Simulation summary

Task: estimate the r2SCAN+rVV10 result for Y5Bi4S in I4/m.
Answer: volume-normalized absorption cross section of a small nanosphere in water (400–700 nm) 12 μm²/μm³ and volume-normalized absorption cross section of a small nanosphere in water (700–1350 nm) 4.7 μm²/μm³

Task: estimate the DFT-r2SCAN result for LaPtTl in P-62m, no. 189.
Answer: volume-normalized absorption cross section of a small nanosphere in water (400–700 nm) 17 μm²/μm³ and volume-normalized absorption cross section of a small nanosphere in water (700–1350 nm) 5.2 μm²/μm³

Task: estimate the DFT-r2SCAN result for MgAg2Ga in Fm-3m.
Answer: volume-normalized absorption cross section of a small nanosphere in water (400–700 nm) 10 μm²/μm³ and volume-normalized absorption cross section of a small nanosphere in water (700–1350 nm) 7.5 μm²/μm³

Task: estimate the DFT-r2SCAN result for LaPdAgIn in R3m.
Answer: volume-normalized absorption cross section of a small nanosphere in water (400–700 nm) 25 μm²/μm³ and volume-normalized absorption cross section of a small nanosphere in water (700–1350 nm) 5.8 μm²/μm³

Q: What does DFT-r2SCAN give for La3Pd4As4 in Immm, no. 71?
A: The volume-normalized absorption cross section of a small nanosphere in water (400–700 nm) is 14 μm²/μm³ and the volume-normalized absorption cross section of a small nanosphere in water (700–1350 nm) is 6.3 μm²/μm³.

Task: estimate the DFT-r2SCAN result for La2Pd2Pt6Sb in Amm2.
Answer: volume-normalized absorption cross section of a small nanosphere in water (400–700 nm) 16 μm²/μm³ and volume-normalized absorption cross section of a small nanosphere in water (700–1350 nm) 4.3 μm²/μm³

Q: What does r2SCAN+rVV10 give for La3CSb in P63/mmc?
A: The volume-normalized absorption cross section of a small nanosphere in water (400–700 nm) is 12 μm²/μm³ and the volume-normalized absorption cross section of a small nanosphere in water (700–1350 nm) is 8.3 μm²/μm³.

Q: What does DFT-r2SCAN give for Sr2MgCu4Si3 in P-4m2, no. 115?
A: The volume-normalized absorption cross section of a small nanosphere in water (400–700 nm) is 24 μm²/μm³ and the volume-normalized absorption cross section of a small nanosphere in water (700–1350 nm) is 7.1 μm²/μm³.

Task: estimate the DFT-r2SCAN result for EuPdPt in Imma, no. 74.
Answer: volume-normalized absorption cross section of a small nanosphere in water (400–700 nm) 17 μm²/μm³ and volume-normalized absorption cross section of a small nanosphere in water (700–1350 nm) 4.9 μm²/μm³

Task: estimate the DFT-r2SCAN result for La2Ga3Si2 in C2/m.
Answer: volume-normalized absorption cross section of a small nanosphere in water (400–700 nm) 13 μm²/μm³ and volume-normalized absorption cross section of a small nanosphere in water (700–1350 nm) 4.0 μm²/μm³

Q: What does DFT-r2SCAN give for Ti3AsN2 in P63/mmc, no. 194?
A: The volume-normalized absorption cross section of a small nanosphere in water (400–700 nm) is 21 μm²/μm³ and the volume-normalized absorption cross section of a small nanosphere in water (700–1350 nm) is 3.3 μm²/μm³.

Task: estimate the DFT-r2SCAN result for ZrCr2Al4 in I4/mmm, no. 139.
Answer: volume-normalized absorption cross section of a small nanosphere in water (400–700 nm) 10 μm²/μm³ and volume-normalized absorption cross section of a small nanosphere in water (700–1350 nm) 4.2 μm²/μm³

Task: estimate the DFT-r2SCAN result for PdPtZn in I4mm, no. 107.
Answer: volume-normalized absorption cross section of a small nanosphere in water (400–700 nm) 21 μm²/μm³ and volume-normalized absorption cross section of a small nanosphere in water (700–1350 nm) 5.1 μm²/μm³

Q: What does DFT-r2SCAN give for MgRh2PdC in P4/mmm, no. 123?
A: The volume-normalized absorption cross section of a small nanosphere in water (400–700 nm) is 18 μm²/μm³ and the volume-normalized absorption cross section of a small nanosphere in water (700–1350 nm) is 3.7 μm²/μm³.

Task: estimate the DFT-r2SCAN result for Nb4CuC2S in P-6m2, no. 187.
Answer: volume-normalized absorption cross section of a small nanosphere in water (400–700 nm) 14 μm²/μm³ and volume-normalized absorption cross section of a small nanosphere in water (700–1350 nm) 4.3 μm²/μm³

Q: What does DFT-r2SCAN give for La2PtIn in Cmcm, no. 63?
A: The volume-normalized absorption cross section of a small nanosphere in water (400–700 nm) is 24 μm²/μm³ and the volume-normalized absorption cross section of a small nanosphere in water (700–1350 nm) is 6.4 μm²/μm³.